Within r²SCAN+rVV10, the reaction La-O-H* + Zr(NMe2)4 → La-O-Zr(NMe2)3* + HNMe2 (next cycle's ligand exchange; following O-H* + LaCp3 → O-La(C5H5)2* + CpH and then O-La(C5H5)2* + H2O → O-La(C5H5)(OH)* + CpH and then O-La(C5H5)(OH)* + H2O → O-La(OH)2* + CpH; the grafted La is bonded to two O and two OH of the surface) on α-cristobalite SiO2(101) with 4.9 single silanols per nm² (1.63 nm² cell) (remark: the starting surface has a lower form) is found to have a saddle-point distance R(H···N) of the bond formed in the reaction of 1.43 angstrom, a saddle-point distance R(Zr···O) of the bond formed in the reaction of 2.11 angstrom, a saddle-point distance R(O···H) of the bond broken in the reaction of 1.14 angstrom, a saddle-point distance R(Zr···N) of the bond broken in the reaction of 2.25 angstrom and a saddle-point imaginary-mode frequency (lower bound) of 918 1/cm.
The reaction O-H* + Sn(NMe2)4 → O-Sn(NMe2)3* + HNMe2 (first ligand exchange) on hydroxylated anatase TiO2(001) with 4.7×10¹⁴ cm⁻² terminal OH groups (periodic surface cell, 1.28 nm²) was studied in r²SCAN+rVV10 (remark: the saddle covers only a later part of the step), where its R(H-N) in the transition-state geometry, new bond equals 1.03 angstrom, its R(Sn-O) in the transition-state geometry, new bond equals 3.26 angstrom, its transition-state interatomic distance of the O–H bond broken in the reaction equals 1.81 angstrom, its transition-state interatomic distance of the Sn–N bond broken in the reaction equals 2.20 angstrom and its lower bound on the imaginary mode frequency at the first-order saddle point equals 353 1/cm.
Within r²SCAN+rVV10, the reaction SiH3* → SiH2* + H* (decomposition of an adsorbed fragment; the group's H moves to a surface N atom that is two bonds from its site, and its Si atom bonds to a surface In atom that is three or more bonds from its site) at two bonded surface atoms (In-H and N-SiH3) on otherwise uncovered (10-10) surface of InN (periodic surface cell, 1.61 nm²) is found to have a R(H-N) in the transition-state geometry, new bond of 1.41 angstrom, a R(Si-In) in the transition-state geometry, new bond of 3.37 angstrom, a transition-state interatomic distance of the Si–H bond broken in the reaction of 1.84 angstrom and a lower bound on the imaginary mode frequency at the first-order saddle point of 1425 1/cm.
Within r²SCAN+rVV10, the reaction NMe2* + H* → HNMe2 (ligand's removal by adsorbed hydrogen; following HNMe2 → NMe2* + H*) on adsorbate-free Ta(110) (periodic surface cell, 1.23 nm²) is found to have a R(H-N) in the transition-state geometry, new bond of 1.41 angstrom, a length of the shortest of 3 scissile H–Ta bonds in the TS geometry of 2.00 angstrom, a length of the longest of 3 scissile H–Ta bonds in the TS geometry of 2.64 angstrom, a transition-state interatomic distance of the N–Ta bond broken in the reaction, smaller of two values of 2.12 angstrom, a TS bond length of the longer of the two N–Ta bonds that are cleaved of 3.91 angstrom and a lower bound on the imaginary mode frequency at the first-order saddle point of 1350 1/cm.